First-principles data

formula, space group, system, theory, vacuum work function [eV]
CaLa2O2(101) surface, No. 139, 12.0 Å slab, HSE12, 1.95